r2SCAN predicts that Sc2Ir2Ga [Immm] has a wavelength of the dip in reflectivity of 560 nm and a reflectance at the dip of 40 %.